compound  system  method  remark  result
dissociation step *SiCl2SiCl3 → *SiCl3 + *SiCl2 on the (111) facet of NiSi terminated by both Ni and Si  -  harmonic transition-state theory on optB88-vdW//rev-vdW-DF2  the same calculation in rev-vdW-DF2 missed its lab check on barriers; an earlier saddle may be higher  log10 of the forward rate coefficient in s⁻¹ at 200 °C 6.2; log10 of the forward rate coefficient in s⁻¹ at 300 °C 7.3; log10 of the forward rate coefficient in s⁻¹ at 400 °C 8.0; log₁₀(k_−1/s⁻¹), reverse step, per site with θ = 1 for each reacting adsorbate, T = 300 °C 0.8
clean anatase TiO2(101) with adsorbed HI  intact molecule, surface coverage 0.86 nm^-2  rev-vdW-DF2//r²SCAN+rVV10  not checked against measurements; at best metastable, as a reacted form is lower in r2SCAN+rVV10  ΔE_ads (negative means binding) -0.44 eV
surface step CCCCC(ads) → CCC(ads) + C2(ads) on CsCl-structured RuSi(110) with mixed Ru/Si termination  -  rev-vdW-DF2  this method missed its lab check; the surface itself rearranges  Ea from the adsorbed reactant 1.56 eV
Cl-covered Si(110)  reaction AsH3(g) + Cl* → AsH2* + HCl(g) (exchange with a surface group; the two bonds swap partners) at a surface Si atom, 1.25 nm² cell  transition-state theory on HSE06-D3(BJ)//r²SCAN+rVV10 with a ωB97M-V cluster correction  not checked against measurements; includes the strain of a crowded layer  log10(r/s⁻¹) per free site from the gas at 1 Torr and 400 °C -22.5; log10(r/s⁻¹) per free site from the gas at 1 Torr and 600 °C -16.9; log10(r/s⁻¹) per free site from the gas at 1 Torr and 800 °C -13.4; log10(r/s⁻¹) per free site from the gas at 1 Torr and 1000 °C -10.9
α-cristobalite SiO2(101) slab terminated by 2.4 Me3SiO and 2.4 OH groups per nm² of surface  surface C atom (bonded to 3 H, and to B of the adsorbate; 1.1 Å below the adsorbate-free surface's top heavy atom) beside reacted BCl3 (split into CH3BCl2 (with CH3 from the slab, with no bond to the surface) and Cl (on Si)), adsorbate coverage of 0.61 per nm²  r²SCAN+rVV10  one of several forms of this termination; other products may be lower  shortest C–H bond length 1.09 angstrom; largest bonded C–H distance 1.10 angstrom; C–B(ads) bond length 1.55 angstrom
helium–sulfur neutral-atom pair in isolation  interaction energy as a fraction of the bare internuclear repulsion, lowest state identified  scalar-relativistic r²SCAN  not checked against measurements  ratio of the interatomic potential to the unscreened nuclear Coulomb repulsion at 1.2 Å 0.00838; ratio of the interatomic potential to the unscreened nuclear Coulomb repulsion at 1.3 Å 0.00707; ratio of the interatomic potential to the unscreened nuclear Coulomb repulsion at 1.4 Å 0.00649; ratio of the interatomic potential to the unscreened nuclear Coulomb repulsion at 1.5 Å 0.00637; ratio of the interatomic potential to the unscreened nuclear Coulomb repulsion at 1.6 Å 0.00652; ratio of the interatomic potential to the unscreened nuclear Coulomb repulsion at 1.8 Å 0.00423
isolated gold adatom at a B step on Au(111)  -  RPBE  the same calculation in r2SCAN+rVV10 missed its lab check on metal adatoms  step-foot adsorption energy, E_ads = E(slab+atom) − E(slab) − E(atom) -2.286 eV
one tin atom on free-standing graphene with a six-atom hole (one ring) whose 6 rim atoms each carry one hydrogen atom  -  rev-vdW-DF2 on r²SCAN+rVV10 geometries  not checked against measurements  ΔE‡ for passage through the sheet, relative to the landing site 1.71 eV
germanium–rhenium neutral-atom pair in isolation  lowest-energy state found, with respect to the isolated atoms  scalar-relativistic CCSD(T)  not checked against measurements; lacks spin-orbit coupling, which matters here; less sure, as one determinant describes the pair poorly  V(r = 1.3 Å) 46.73 eV; V(r = 1.5 Å) 17.83 eV
gaseous NbEtCl4  name: tetrachloro(ethyl)niobium  ωB97X-D3(BJ)  -  Hirshfeld charge of the niobium atom 0.75 e; Hirshfeld charge on the ethyl group -0.09 e; least positive chlorine partial atomic charge (Hirshfeld) -0.18 e; highest Hirshfeld charge on any Cl atom -0.14 e
formation of RhH(NH2)Cl(CO)2 from RhCl(CO)2 and NH3 by gas-phase oxidative addition  -  PW6B95-D3(BJ)//ωB97X-D3(BJ)  the same calculation in ωB97M-V missed its lab check on transition metals' reaction enthalpies  ΔrH(298 K) 39.7 kJ mol⁻¹
gaseous Rh(acac)(C4H6)  name: (acetylacetonato)(butadiene)rhodium  ωB97X-D3(BJ)  -  zero-point energy 5.538 eV